Calculated properties

## ZnHf4C2Sb (space group P-6m2), niobium replacing hafnium (site 1 of 2), 1/16 substitution
PET-OMAD-S (machine-learned potential) results
substitutional energy: 0.62 eV

## ordered Ga0.875Al0.125P0.875As0.125 (space group Cm), germanium replacing phosphorus (site 1 of 7), 1/14 substitution
PBEsol results
remark: doubtful
net spin magnetic moment per cell: 0.332 μ_B
maximum local spin moment: 0.062 μ_B

## Bi2MgSrCs2 (space group P-4m2), neutral copper interstitial defect, 24-atom simulation cell, with respect to the elemental phases
PBEsol results
defect formation energy: 1.61 eV

## ScBaTe3 (space group P-1), yttrium replacing scandium, 1/6 substitution
optB88-vdW results
calculated widest gap in the density of states around EF: 0.988 eV
calculated energy separation between the highest filled and lowest empty states: 0.988 eV

## (1 0 0) Ti3Hf2Ge4 surface (space group P21/c), 12.9 Å slab
r2SCAN+SOC results
mean density of states in a window of roughly ±0.2 eV centred on EF: 0.692 states/eV per atom

## (10-10) Co3Ta surface (space group P63/mmc), 8.8 Å slab
HSEsol results
remark: doubtful: it includes the strain energy of another functional's geometry
surface energy σ: 1.23 J/m²

## (11-20) Al3GaBAs5 surface (space group R3m), 5.8 Å slab
HSEsol results
VBM depth below vacuum: 5.12 eV

## Si11C (space group P-4m2), neutral silicon vacancy defect (site 4 of 6), 48-atom cell, Si-rich growth conditions
AM05 results
remark: doubtful: it includes the strain energy of another functional's geometry
defect formation energy: 2.98 eV